{"compound": "polar orthorhombic (Pca21) Hf0.5Zr0.5O2 with Sc on 12.5% of the cation sites and Mo on 6.25% of the cation sites", "system": "stress-free, one quasi-random Hf13Zr13Sc4Mo2O64 cell, single domain, axis 1 the long one and 3 along the polarization as counted from fluorite", "method": "r2SCAN+rVV10", "clamped-ion piezoelectric constant e33 [C m⁻²]": 0.63, "e33 − e33^(0), with e33^(0) the clamped-ion term [C m⁻²]": -2.42, "frozen-ion elastic constant C33 [GPa]": 438}
{"compound": "Mg-doped wurtzite ZnS with Mg on 16.7% of cation sites", "system": "fully relaxed, single Zn40Mg8S48 SQS, single domain", "method": "r2SCAN+rVV10", "clamped-ion piezoelectric constant e33 [C m⁻²]": -0.66, "e33 − e33^(0), with e33^(0) the clamped-ion term [C m⁻²]": 0.96, "frozen-ion elastic constant C33 [GPa]": 175}
{"compound": "cation-deficient wurtzite Zn0.67Mg0.33O with 2.08% of cation sites vacant to compensate In on 4.17% of cation sites", "system": "fully relaxed, single Zn29Mg16In2O48 SQS, single domain", "method": "r2SCAN+rVV10", "remark": "functionals disagree widely", "clamped-ion piezoelectric constant e33 [C m⁻²]": -0.42, "e33 − e33^(0), with e33^(0) the clamped-ion term [C m⁻²]": 2.21}
{"compound": "polar orthorhombic (Pca21) HfO2 with Ho on 18.8% of the cation sites and compensating vacancies on 4.69% of the O sites", "system": "zero stress, single Hf26Ho6O61 SQS, single domain, axis 1 ∥ long axis, axis 3 ∥ P (fluorite reference)", "method": "r2SCAN+rVV10", "remark": "the polar phase is strongly distorted", "clamped-ion piezoelectric constant e33 [C m⁻²]": 0.36, "e33 − e33^(0), with e33^(0) the clamped-ion term [C m⁻²]": -0.53, "frozen-ion elastic constant C33 [GPa]": 441}
{"compound": "polar orthorhombic (Pca21) Hf0.5Zr0.5O2 with La on 12.5% of the cation sites and Mo on 6.25% of the cation sites", "system": "zero stress, single Hf13Zr13La4Mo2O64 SQS, single domain, axis 1 ∥ long axis, axis 3 ∥ P (fluorite reference)", "method": "r2SCAN+rVV10", "clamped-ion piezoelectric constant e33 [C m⁻²]": 0.57, "e33 − e33^(0), with e33^(0) the clamped-ion term [C m⁻²]": -2.48, "frozen-ion elastic constant C33 [GPa]": 414}
{"compound": "polar orthorhombic (Pca21) ZrO2 with Zn on 3.12% of the cation sites and compensating vacancies on 1.56% of the O sites", "system": "Zr31ZnO63 SQS (one configuration), (001) film, in-plane strain +2% biaxial, single domain, long axis labelled 1, polarization axis labelled 3 with its sense taken from the fluorite parent", "method": "r2SCAN+rVV10", "clamped-ion piezoelectric constant e33 [C m⁻²]": 0.57, "e33 − e33^(0), with e33^(0) the clamped-ion term [C m⁻²]": -2.62, "frozen-ion elastic constant C33 [GPa]": 399}